monoclinic zirconium(IV) oxide (P2_1/c), Ga_{Zr}-N_{O} pair, charge +1, spin 1/2, on the O site with 3 Zr at a mean 2.09 Å, about C1 symmetry, nucleus: Zr with 7 O at 2.02 to 2.37 Å, 3.29 Å from the atom with the most spin / DFT-HSE06 (remark: this charge is never the stable one; the isotropic part is numerically unsure by about 3 MHz; the isotropic part lacks core polarization) / principal ⁹¹Zr hyperfine value (smallest in size): -6.50 MHz / principal ⁹¹Zr hyperfine value (middle in size): -6.93 MHz / principal ⁹¹Zr hyperfine value (largest in size): -12.7 MHz